First-principles data

Q: What does scalar-relativistic PBE0 give for a neutral Ga atom interacting with a neutral Ag atom in vacuum (lowest-energy electronic solution found, head-on encounter, energy as E_CM) (remark: not checked against measurements)?
A: The distance of closest approach (at 1000 eV) is 0.625 Å and the distance of closest approach (at 3000 eV) is 0.4526 Å.

Task: estimate the scalar-relativistic CCSD(T) result for a neutral Kr atom interacting with a neutral Sn atom in vacuum (lowest-energy electronic solution found, head-on encounter, energy as E_CM) (remark: not checked against measurements).
Answer: distance of closest approach (at 1 eV) 2.458 Å, distance of closest approach (at 3 eV) 2.169 Å, distance of closest approach (at 10 eV) 1.835 Å, distance of closest approach (at 30 eV) 1.529 Å, distance of closest approach (at 100 eV) 1.197 Å and distance of closest approach (at 300 eV) 0.930 Å

Q: What does scalar-relativistic r²SCAN give for a neutral He atom interacting with a neutral Rh atom in vacuum (lowest-energy electronic solution found, head-on encounter, energy as E_CM) (remark: not checked against measurements)?
A: The distance of closest approach (at 1 eV) is 1.532 Å, the distance of closest approach (at 3 eV) is 1.301 Å, the distance of closest approach (at 10 eV) is 1.071 Å, the distance of closest approach (at 30 eV) is 0.854 Å, the distance of closest approach (at 100 eV) is 0.622 Å and the distance of closest approach (at 300 eV) is 0.4406 Å.

Q: What does scalar-relativistic r²SCAN give for a neutral Sr atom interacting with a neutral Hg atom in vacuum (lowest-energy electronic solution found, head-on encounter, energy as E_CM) (remark: not checked against measurements)?
A: The distance of closest approach (at 1000 eV) is 0.724 Å and the distance of closest approach (at 3000 eV) is 0.526 Å.

Task: estimate the scalar-relativistic MP2 result for an isolated pair of neutral Ar and Co atoms (lowest electronic state found, head-on collision, by centre-of-mass energy) (remark: not checked against measurements).
Answer: distance of closest approach (at 1 eV) 2.014 Å, distance of closest approach (at 30 eV) 1.169 Å, distance of closest approach (at 100 eV) 0.897 Å, distance of closest approach (at 300 eV) 0.691 Å and distance of closest approach (at 1000 eV) 0.4887 Å

Q: What does scalar-relativistic Hartree-Fock give for a neutral Al atom interacting with a neutral Hg atom in vacuum (lowest-energy electronic solution found, head-on encounter, energy as E_CM) (remark: not checked against measurements)?
A: The distance of closest approach (at 1000 eV) is 0.572 Å and the distance of closest approach (at 3000 eV) is 0.3979 Å.

Q: What does scalar-relativistic PBE0 give for a neutral V atom interacting with a neutral Ba atom in vacuum (lowest-energy electronic solution found, head-on encounter, energy as E_CM) (remark: not checked against measurements)?
A: The distance of closest approach (at 1000 eV) is 0.615 Å and the distance of closest approach (at 3000 eV) is 0.4378 Å.

Q: What does scalar-relativistic r²SCAN give for a neutral B atom interacting with a neutral Zn atom in vacuum (lowest-energy electronic solution found, head-on encounter, energy as E_CM) (remark: not checked against measurements)?
A: The distance of closest approach (at 1 eV) is 1.607 Å, the distance of closest approach (at 3 eV) is 1.440 Å, the distance of closest approach (at 10 eV) is 1.206 Å, the distance of closest approach (at 30 eV) is 0.958 Å, the distance of closest approach (at 100 eV) is 0.704 Å and the distance of closest approach (at 300 eV) is 0.516 Å.

Q: What does scalar-relativistic LDA give for a neutral Ne atom interacting with a neutral La atom in vacuum (lowest-energy electronic solution found, head-on encounter, energy as E_CM) (remark: not checked against measurements)?
A: The distance of closest approach (at 1000 eV) is 0.507 Å and the distance of closest approach (at 3000 eV) is 0.3396 Å.

Task: estimate the scalar-relativistic PBE0 result for a neutral Mo atom interacting with a neutral Pb atom in vacuum (lowest-energy electronic solution found, head-on encounter, energy as E_CM) (remark: not checked against measurements).
Answer: distance of closest approach (at 300 eV) 0.994 Å, distance of closest approach (at 1000 eV) 0.745 Å and distance of closest approach (at 3000 eV) 0.544 Å

Task: estimate the scalar-relativistic r²SCAN result for a neutral F atom interacting with a neutral Te atom in vacuum (lowest-energy electronic solution found, head-on encounter, energy as E_CM) (remark: not checked against measurements).
Answer: distance of closest approach (at 1000 eV) 0.4871 Å and distance of closest approach (at 3000 eV) 0.3194 Å

Q: What does scalar-relativistic r²SCAN give for a neutral Ar atom interacting with a neutral Sr atom in vacuum (lowest-energy electronic solution found, head-on encounter, energy as E_CM) (remark: not checked against measurements)?
A: The distance of closest approach (at 1000 eV) is 0.543 Å and the distance of closest approach (at 3000 eV) is 0.370 Å.

Q: What does scalar-relativistic Hartree-Fock give for a neutral C atom interacting with a neutral Kr atom in vacuum (lowest-energy electronic solution found, head-on encounter, energy as E_CM) (remark: not checked against measurements)?
A: The distance of closest approach (at 1 eV) is 2.098 Å, the distance of closest approach (at 3 eV) is 1.708 Å, the distance of closest approach (at 10 eV) is 1.358 Å, the distance of closest approach (at 30 eV) is 1.100 Å, the distance of closest approach (at 100 eV) is 0.836 Å and the distance of closest approach (at 300 eV) is 0.594 Å.

Q: What does scalar-relativistic MP2 give for an isolated pair of neutral Ge and Sr atoms (lowest electronic state found, head-on collision, by centre-of-mass energy) (remark: not checked against measurements)?
A: The distance of closest approach (at 1 eV) is 2.260 Å, the distance of closest approach (at 3 eV) is 2.022 Å, the distance of closest approach (at 10 eV) is 1.693 Å, the distance of closest approach (at 30 eV) is 1.404 Å, the distance of closest approach (at 100 eV) is 1.098 Å and the distance of closest approach (at 300 eV) is 0.838 Å.

Task: estimate the scalar-relativistic CCSD(T) result for a neutral Ca atom interacting with a neutral Ir atom in vacuum (lowest-energy electronic solution found, head-on encounter, energy as E_CM) (remark: not checked against measurements).
Answer: distance of closest approach (at 300 eV) 0.848 Å

Q: What does scalar-relativistic CCSD(T) give for a neutral Mo atom interacting with a neutral Pt atom in vacuum (lowest-energy electronic solution found, head-on encounter, energy as E_CM) (remark: not checked against measurements; lacks spin-orbit coupling, which matters here)?
A: The distance of closest approach (at 1 eV) is 1.807 Å, the distance of closest approach (at 3 eV) is 1.740 Å, the distance of closest approach (at 10 eV) is 1.600 Å, the distance of closest approach (at 30 eV) is 1.417 Å and the distance of closest approach (at 100 eV) is 1.181 Å.

Task: estimate the scalar-relativistic r²SCAN result for a neutral H atom interacting with a neutral Na atom in vacuum (lowest-energy electronic solution found, head-on encounter, energy as E_CM) (remark: not checked against measurements).
Answer: distance of closest approach (at 1 eV) 1.191 Å, distance of closest approach (at 3 eV) 1.057 Å, distance of closest approach (at 10 eV) 0.797 Å, distance of closest approach (at 30 eV) 0.521 Å, distance of closest approach (at 100 eV) 0.3239 Å and distance of closest approach (at 300 eV) 0.1961 Å

Task: estimate the scalar-relativistic MP2 result for a neutral S atom interacting with a neutral Tl atom in vacuum (lowest-energy electronic solution found, head-on encounter, energy as E_CM) (remark: not checked against measurements; lacks spin-orbit coupling, which matters here).
Answer: distance of closest approach (at 1 eV) 1.813 Å, distance of closest approach (at 3 eV) 1.734 Å, distance of closest approach (at 10 eV) 1.575 Å, distance of closest approach (at 30 eV) 1.361 Å and distance of closest approach (at 100 eV) 1.086 Å

Q: What does scalar-relativistic r²SCAN give for a neutral Ge atom interacting with a neutral Pb atom in vacuum (lowest-energy electronic solution found, head-on encounter, energy as E_CM) (remark: not checked against measurements)?
A: The distance of closest approach (at 300 eV) is 0.934 Å, the distance of closest approach (at 1000 eV) is 0.692 Å and the distance of closest approach (at 3000 eV) is 0.508 Å.

Q: What does scalar-relativistic CCSD(T) give for a neutral H atom interacting with a neutral Li atom in vacuum (lowest-energy electronic solution found, head-on encounter, energy as E_CM) (remark: not checked against measurements)?
A: The distance of closest approach (at 1 eV) is 0.933 Å, the distance of closest approach (at 3 eV) is 0.832 Å, the distance of closest approach (at 10 eV) is 0.633 Å, the distance of closest approach (at 100 eV) is 0.1926 Å and the distance of closest approach (at 300 eV) is 0.0944 Å.

Q: What does scalar-relativistic Hartree-Fock give for the Ba + Ba system (two neutral atoms in free space) (lowest-energy electronic solution found, head-on encounter, energy as E_CM) (remark: not checked against measurements)?
A: The distance of closest approach (at 1000 eV) is 0.759 Å and the distance of closest approach (at 3000 eV) is 0.540 Å.

Task: estimate the scalar-relativistic CCSD(T) result for an isolated pair of neutral Mn and Re atoms (lowest electronic state found, head-on collision, by centre-of-mass energy) (remark: not checked against measurements; lacks spin-orbit coupling, which matters here; less sure, as one determinant describes the pair poorly).
Answer: distance of closest approach (at 1 eV) 2.121 Å and distance of closest approach (at 3 eV) 1.707 Å

Task: estimate the scalar-relativistic ωB97M-V result for a neutral Ar atom interacting with a neutral Rh atom in vacuum (lowest-energy electronic solution found, head-on encounter, energy as E_CM) (remark: not checked against measurements).
Answer: distance of closest approach (at 1 eV) 1.983 Å, distance of closest approach (at 3 eV) 1.806 Å, distance of closest approach (at 10 eV) 1.566 Å, distance of closest approach (at 30 eV) 1.307 Å, distance of closest approach (at 100 eV) 1.026 Å and distance of closest approach (at 300 eV) 0.801 Å

Task: estimate the scalar-relativistic r²SCAN result for a neutral Mn atom interacting with a neutral Os atom in vacuum (lowest-energy electronic solution found, head-on encounter, energy as E_CM) (remark: not checked against measurements).
Answer: distance of closest approach (at 300 eV) 0.846 Å, distance of closest approach (at 1000 eV) 0.640 Å and distance of closest approach (at 3000 eV) 0.4629 Å